r2SCAN+rVV10 gives Sb$_{Pb}$ in Pb$_{2}$GeBr$_{6}$ (P$\bar{3}$1m) (1 in 6) (remark: doubtful: the cell's symmetry or starting geometry may have kept it from a lower structure) an energy of substitution of 2.71 eV.